We ran GGA-PBE on the (010) surface plane of TiNbO4 (Cmmm) (6.8 Å slab) and found that its electron work function is 4.3 eV.